First-principles data

compound, symmetry, case, functional, remark, result
β-Si3N4(0001) with 6.0 NH2 and 6.0 NH per nm², -, "C atom (in C13H17HfO; bonded to H, 2 C and Hf; one of 8 alike) of the adsorbed product of the step N-H* + Hf(MeCp)2Me(OMe) → N-Hf(MeCp)2(OMe)* + CH4, coverage 0.67 per nm²", PBEsol ΔSCF on r2SCAN+rVV10 geometries, not checked against measurements; the product may have lower forms, "core-level C 1s binding-energy shift (relative to C bonded to H, 2 C and Hf in gaseous Hf(MeCp)2Me(OMe), 1.42, 1.42 and 2.50 Å from its heavy neighbours) -1.05 eV"
antipolar orthorhombic (Pbca) ZrO2 with La on 12.5% of the cation sites and compensating vacancies on 3.12% of the O sites, -, "stress-free, one quasi-random Zr28La4O62 cell", HSE06 on r2SCAN+rVV10 geometries, not checked against measurements; the polar phase is strongly distorted, "highest occupied level relative to that of the polar Pca2_1 phase, aligned at the anions -0.01 eV; CBO with respect to the polar Pca21 phase, aligned at the anions -0.02 eV"
decomposition of surface-bound C2H4 to surface-bound CH2CH and H on Ir(111) with 3.9 coadsorbed CH3C per nm², -, 1.03 nm² cell, harmonic transition-state theory on RPBE//rev-vdW-DF2, any barrier to entering the layer is left out, "log10 of the reactive sticking coefficient at 300 °C, neglecting site blocking by the layer -7.6"
gaseous Mo(EtCp)(CO)2(NO), -, name: dicarbonyl(ethylcyclopentadienyl)(nitrosyl)molybdenum, PBE0-D3(BJ)//ωB97X-D3(BJ), not checked against measurements; the double hybrid and the other functionals disagree, vertical ionisation energy (VIE) 7.71 eV; adiabatic ionization potential 7.46 eV
gas-phase silylation reaction MoOCl4 + SiH4 → MoO(SiH3)Cl3 + HCl, -, -, r2SCAN-D4//ωB97X-D3(BJ) (ωB97X-V for some structures), not checked against measurements, enthalpy barrier at 298 K with respect to the free reactants on the singlet potential energy surface 110.4 kJ mol⁻¹
interstitial-type O defect near the boundary of non-crystalline Al2O3 on non-crystalline InGa3Zn2O8, -, "2.9 Å into the amorphous Al2O3 from interface 2, bonded to 4 Al at charge +2, bonded to 3 Al at charge -2", HSE06, one site in one model; the glass itself may hold the carrier; the defect moves or rebonds away from this site; this method missed its lab check, thermodynamic charge-state transition energy (+2/0) measured from the valence band top of amorphous InGa3Zn2O8 0.84 eV; (+2/0) charge transition level below the CBM of amorphous InGa3Zn2O8 2.02 eV; thermodynamic charge-state transition energy (+2/0) measured from the valence band top of amorphous Al2O3 0.51 eV; (+2/0) charge transition level below the CBM of amorphous Al2O3 4.92 eV
Ru adatom on Ru(0001) at a B step with a triangular microfacet and Al at every third edge site, -, -, RPBE, the same calculation in r2SCAN+rVV10 missed its lab check on metal adatoms; functionals disagree on its spin; the added element's arrangement is assumed, "E_ads at the step foot (vs. free atom, negative = bound) -5.130 eV"
W-doped 2H-MoS2 monolayer (free-standing) with W replacing Mo and a neighbouring adsorbed H atom, -, -, HSE06, a charge is only barely stable, favored charge state with the Fermi energy at the gap centre 1 e; highest accessible stable charge state q 1 e; q_min (stable charge states) -1 e
Hdmap adsorbed on Al-terminated θ-CuAl2(001), -, Hdmap: 1-dimethylamino-2-propanol, rev-vdW-DF2, this method missed its lab check on binding energies, "harmonic-oscillator adsorption free energy at 10 Pa, 200 °C 0.19 eV; harmonic-oscillator adsorption free energy at 10 Pa, 300 °C 0.49 eV; harmonic-oscillator adsorption free energy at 10 Pa, 400 °C 0.78 eV"
free pair of neutral aluminum and zinc atoms, -, "lowest electronic state found, head-on collision, by centre-of-mass energy", scalar-relativistic LDA, not checked against measurements, distance of closest approach r0 at E = 1 eV 1.897 Å; distance of closest approach r0 at E = 3 eV 1.721 Å; distance of closest approach r0 at E = 10 eV 1.447 Å; distance of closest approach r0 at E = 30 eV 1.157 Å; distance of closest approach r0 at E = 100 eV 0.887 Å; distance of closest approach r0 at E = 300 eV 0.677 Å
an isolated pair of neutral He and Os atoms, -, "lowest electronic state found, spin-unrestricted", scalar-relativistic r2SCAN, -, ⟨S²⟩ value at R = 0.8 Å 1.00; ⟨S²⟩ value at R = 0.9 Å 1.00; ⟨S²⟩ value at R = 1 Å 1.00; ⟨S²⟩ value at R = 1.1 Å 1.00; ⟨S²⟩ value at R = 1.2 Å 1.00; ⟨S²⟩ value at R = 1.3 Å 2.10
free pair of neutral ruthenium and palladium atoms, -, "lowest electronic state found, relative to the separate atoms", scalar-relativistic r2SCAN, not checked against measurements, interaction energy at a separation of 0.8 Å 553.6 eV; interaction energy at a separation of 0.9 Å 324.9 eV; interaction energy at a separation of 1 Å 195.7 eV; interaction energy at a separation of 1.1 Å 120.1 eV; interaction energy at a separation of 1.2 Å 74.44 eV; interaction energy at a separation of 1.3 Å 46.20 eV
gas-phase cleavage of the parent ion WClBr⁺ into the fragment ion WCl⁺ and atomic Br, -, -, ωB97M-V//ωB97X-D3(BJ), not checked against measurements, ΔE of dissociation at 0 K 3.77 eV
MoO((CH3)3CN) adsorbed on the Mo(321) surface, -, -, rev-vdW-DF2, -, internal Mo-O bond length of the adsorbate 2.01 Å
gas-phase reaction BMeCl2 → BMeCl + Cl, -, -, ωB97M-V//PBE0-D3(BJ), not checked against measurements, "bond dissociation enthalpy, ΔH_298 515.7 kJ mol⁻¹; ΔG_rxn at 298 K and 1 bar 472 kJ mol⁻¹; ΔG_rxn at 500 K and 1 bar 442 kJ mol⁻¹; ΔG_rxn at 700 K and 1 bar 411 kJ mol⁻¹"
an isolated pair of neutral F and Y atoms, -, "lowest electronic state found, relative to the separate atoms", scalar-relativistic Hartree-Fock, not checked against measurements, interaction energy at a separation of 0.15 Å 11531.1 eV; interaction energy at a separation of 0.2 Å 6783.5 eV; interaction energy at a separation of 0.25 Å 4287.0 eV; interaction energy at a separation of 0.3 Å 2812.7 eV; interaction energy at a separation of 0.35 Å 1914.1 eV; interaction energy at a separation of 0.4 Å 1350.3 eV
a-Al2O3 with a surface OH coverage of 7.2 per nm², -, "reaction O-H* + Hf(NO3)4 → O-Hf(NO3)3* + HNO3, 1.11 nm² cell", optB88-vdW//r2SCAN+rVV10, r2SCAN+rVV10 missed its lab check on barriers; includes a surface proton's move; one patch of a glass that a learned potential made; other bonds change too; the slab has a lower form, activation barrier from the adsorbed state 0.96 eV
W(110)/amorphous SiO2/W(110) with an excess of 1.8 O atoms nm⁻², -, O atom (bonded to 3 W at 2.00 to 2.12 Å; 1.1 Å outside the electrode's outer plane) in a stack, PBEsol ΔSCF on r2SCAN geometries, "atoms' shifts narrowly missed their lab check; one small model of the interface; the stack has a lower, rebuilt form; the oxide's binding energies are probably too high", "O 1s binding energy relative to the Fermi level, calibrated to one measured line 530.83 eV"
gaseous Zn(allyl)2, -, name: bis(allyl)zinc, r2SCAN-D4//ωB97X-D3(BJ), not checked against measurements, vertical ionisation energy (VIE) 7.54 eV; adiabatic ionization potential 7.30 eV; adiabatic EA (anion rearranges during geometry optimization) 0.25 eV; anion VDE (rearranged anion structure) 0.93 eV
gaseous RhCp(NH3), -, name: ammine(cyclopentadienyl)rhodium, ωB97M-V//ωB97X-D3(BJ), not checked against measurements; the ion is at best metastable; a dipole-bound anion wouldn't show in this basis, adiabatic EA (anion rearranges during geometry optimization) -0.03 eV
Ge, Fd-3m, "under a constant hydrostatic tension of 2 GPa, in shear on (111) along [11-2], other stresses relaxed, stress and strain counted from the hydrostatic state", PBEsol, not checked against measurements, theoretical strength in shear τth (first local maximum of the Cauchy stress) 4.90 GPa; engineering shear strain γ at the ideal shear strength 28 %
polar orthorhombic (Pca21) HfO2 with V on 3.12% of the cation sites and N on 1.56% of the anion sites, -, "stress-free, one quasi-random Hf31VO63N cell, uniform polarization reversal through the tetragonal structure", LDA, not checked against measurements; the tetragonal structure is distorted, "activation barrier for ferroelectric switching 82.9 meV per formula unit; ΔE between final and initial polarization states, E_final − E_initial, with dopants kept on their original sites 3.4 meV per formula unit; Ps along c (ΔP/2) 55.5 μC cm⁻²"
interstitial F at the Σ5 (310)[001] symmetric tilt grain boundary in CsCl-type NiAl, -, 1.29 solute atoms per nm², r2SCAN, not checked against measurements, "segregation energy relative to the equivalent site in bulk NiAl (negative if bound), most stable site -2.26 eV"
a-In-Zn-O (cation ratio In:Zn = 1:2), -, "In atom (bonded to 5 O; 2.54 Å from the defect) at an O vacancy holding two H (charge +2; as one H on metal and a hydroxyl; the missing O was bonded to 2 In and 2 Zn; nearest metals Zn at 1.9 Å, In at 2.0 Å, In at 2.3 Å, Zn at 3.0 Å and Zn at 3.5 Å)", HSE06 on r2SCAN geometries, "such values missed their lab check, which had only other elements; a learned potential made the glass", ¹¹⁵In quadrupolar coupling constant C_Q 109 MHz
4H-SiC, -, "yttrium replacing carbon, on the 2a site with 4 Si neighbours at a mean 1.89 Å, with the pure elements as reservoirs", HSE06, a hybrid suits this metal reservoir poorly; not checked against measurements, "formation energy with the Fermi level at midgap 9.32 eV; preferred defect charge q with the electron chemical potential at mid-gap 2 e; E_f(q = +4, EF = E_VBM) 4.46 eV; E_f(q = +3, EF = E_VBM) 4.96 eV; E_f(q = +2, EF = E_VBM) 6.18 eV; E_f(q = +1, EF = E_VBM) 8.14 eV"
baddeleyite-type HfO2, -, "oxygen-site vacancy complexed with titanium replacing hafnium, charge +1, spin 1/2, on the O site with 3 Hf at a mean 2.08 Å, about C1 symmetry, nucleus: Ti with 6 O at 1.96 to 2.28 Å, part of the defect and with the most spin", r2SCAN on HSE06 geometries, not checked against measurements, e²qQ/h of ⁴⁷Ti -31.6 MHz
Sr3Al2Si2, Immm, "r2SCAN structure, axes a < b < c", HSE06, -, "(ρ₀λ)_a, constant mean free path 25.5 ×10⁻¹⁶ Ω m²; ρλ along the b axis at constant λ 36.4 ×10⁻¹⁶ Ω m²; ρλ along the c axis at constant λ 435 ×10⁻¹⁶ Ω m²; ρ0λ from the directionally averaged conductivity in the constant-mean-free-path approximation 43.5 ×10⁻¹⁶ Ω m²"
adsorbed Al(CH2CHCH2)(C2H5)2 on Al/Ir-terminated IrAl(110), -, -, rev-vdW-DF2, this method missed its lab check on binding energies, "harmonic-oscillator adsorption free energy at 10 Pa, 200 °C -1.33 eV; harmonic-oscillator adsorption free energy at 10 Pa, 300 °C -1.00 eV; harmonic-oscillator adsorption free energy at 10 Pa, 400 °C -0.67 eV"
dissociative attachment process e + InBrI → I⁻ + InBr in the gas phase, -, -, CCSD(T)//ωB97X-D3(BJ), not checked against measurements, minimum energy thermochemically required for the reaction at 0 K -2.15 eV
a-In-Ga-O (cation ratio In:Ga = 3:1), -, "In atom (neighbours O at 2.10, 2.15, 2.15 and 2.21 Å; nearest metal In at 2.90 Å; 4.79 Å from the defect) with the most spin in its sphere at an O vacancy holding one H (charge 0; as H on metal; the missing O was bonded to 2 In and 2 Ga; nearest metals Ga at 2.0 Å, In at 2.3 Å, Ga at 2.4 Å, In at 2.4 Å and Ga at 3.4 Å)", HSE06 on r2SCAN geometries, not checked against measurements; a learned potential made the glass; it may ionize in a larger cell; this method's Ga and In couplings were 30 to 70% too small in two measured radicals; the isotropic part lacks core polarization; this form is never the stable one in HSE06, ¹¹⁵In Fermi contact hyperfine coupling 3980 MHz; principal hyperfine parameter Aii of ¹¹⁵In (smallest in magnitude) 3878 MHz; principal value of A(¹¹⁵In) with the second-largest magnitude 3880 MHz; A_max(¹¹⁵In) (hyperfine principal value of largest magnitude) 4183 MHz
Pt(C3H4N2)(OH)(H2O)2⁺ (aq), -, "square planar, singlet, ligand bound by 1 ring N, protonated at ring N; ligand, in any protonation state: pyrazole", ωB97M-V/SMD//B3LYP-D4 with no outer waters, -, highest occupied MO energy -9.295 eV; LUMO energy (may be a diffuse state) 0.539 eV; implicit solvation energy -291.4 kJ mol⁻¹; electric dipole moment with respect to the center of mass 5.71 D
a-InGaZnO (In:Ga:Zn = 1:1:2), -, "In atom (neighbours O at 2.06, 2.07, 2.08, 2.17 and 2.23 Å; nearest metal Ga at 3.05 Å; 2.83 Å from the defect) at an O vacancy holding two H (charge +1; as two H on metals; the missing O was bonded to 1 In and 3 Zn; nearest metals Zn at 1.8 Å, Zn at 2.1 Å, In at 2.1 Å, Zn at 2.6 Å and Zn at 3.5 Å)", HSE06 on r2SCAN geometries, a learned potential made the glass; this method's Ga and In couplings were 30 to 70% too small in two measured radicals; the isotropic part lacks core polarization; this form is never the stable one in HSE06, ¹¹⁵In Fermi contact hyperfine coupling -34.1 MHz; principal hyperfine parameter Aii of ¹¹⁵In (smallest in magnitude) -33.5 MHz; principal value of A(¹¹⁵In) with the second-largest magnitude -33.9 MHz; A_max(¹¹⁵In) (hyperfine principal value of largest magnitude) -34.9 MHz